Computed values

Q: What does AMSET (on HSE06's bands) give for LiSrLaF6 (P3) (wavelength: 193, thickness: 1000, diameter: 30, bias: 2, gap: HSE06, bands: hse06)?
A: The μ$_e$ in the photodiode is 5.4 cm²/Vs and the photodiode hole mobility μ$_h$ is 0.9 cm²/Vs.

Q: What does AMSET (on r²SCAN's bands) give for Zn$_4$MgTe$_5$ (P3m1)?
A: The μ$_e$ in the photodiode is 484.9 cm²/Vs and the photodiode hole mobility μ$_h$ is 57.2 cm²/Vs.

Task: estimate the AMSET (on r²SCAN's bands) result for cesium selenide (Cs$_2$Se) (Pnma) (wavelength: 230, thickness: 2000, diameter: 80, bias: 5, gap: HSE06, bands: semilocal).
Answer: μ$_e$ in the photodiode 24.0 cm²/Vs and photodiode hole mobility μ$_h$ 1.3 cm²/Vs

Task: estimate the AMSET (on r²SCAN's bands) result for As16S17 (P1) (wavelength: 355, thickness: 2000, diameter: 50, bias: 3, gap: HSE06, bands: semilocal) (remark: without piezoelectric scattering).
Answer: μ$_e$ in the photodiode 3.8 cm²/Vs and photodiode hole mobility μ$_h$ 16.8 cm²/Vs

Task: estimate the AMSET (on r²SCAN's bands) result for InMgBr$_3$ (Pnma).
Answer: μ$_e$ in the photodiode 9.1 cm²/Vs and photodiode hole mobility μ$_h$ 2.8 cm²/Vs

Task: estimate the AMSET (on r²SCAN's bands) result for TiCuTlSe$_3$ (P2$_1$/m).
Answer: μ$_e$ in the photodiode 7.4 cm²/Vs and photodiode hole mobility μ$_h$ 16.4 cm²/Vs

Task: estimate the AMSET (on r²SCAN's bands) result for Zn$_2$HgMgS$_4$ (I$\bar{4}$2m) (wavelength: 355, thickness: 2000, diameter: 50, bias: 3, gap: HSE06, bands: semilocal, hole mobility: 130) (remark: with an input set by hand).
Answer: μ$_e$ in the photodiode 133.9 cm²/Vs

Q: What does a device simulation on DFT inputs give for orthorhombic zinc silicon nitride (wavelength: 248, thickness: 2000, diameter: 80, bias: 5, gap: HSE06, bands: semilocal, electron mobility: 10000) (remark: with an input set by hand)?
A: The μ$_e$ in the photodiode is 10000 cm²/Vs.

Task: estimate the AMSET (on r²SCAN's bands) result for Bi4Si3O12 (I-43d).
Answer: μ$_e$ in the photodiode 5.1 cm²/Vs and photodiode hole mobility μ$_h$ 5.3 cm²/Vs

Task: estimate the AMSET (on r²SCAN's bands) result for chalcopyrite lithium indium telluride.
Answer: μ$_e$ in the photodiode 117.9 cm²/Vs and photodiode hole mobility μ$_h$ 31.7 cm²/Vs

Q: What does AMSET (on r²SCAN's bands) give for Ag$_2$GeTe$_2$S (Cmc2$_1$)?
A: The μ$_e$ in the photodiode is 889.6 cm²/Vs and the photodiode hole mobility μ$_h$ is 30.8 cm²/Vs.

Q: What does AMSET (on r²SCAN's bands) give for ZrHg$_3$Se$_2$Br$_6$ (P2$_1$/c)?
A: The μ$_e$ in the photodiode is 4.3 cm²/Vs and the photodiode hole mobility μ$_h$ is 1.0 cm²/Vs.